Computed values

pristine TiN(100), reaction MoO2Cl2 → MoO2Cl* + Cl* at a full inhibitor layer of thiophene (bound by thiophene → C4H3S* + ½ H2; 3.9 per nm²), 1.78 nm² cell by r2SCAN+rVV10 (remark: an unconfirmed saddle; other bonds change too) → reacting Mo-Cl distance at the transition state 3.28 Å, reacting Mo-Ti distance at the transition state 3.60 Å, reacting Cl-Ti distance at the transition state 2.30 Å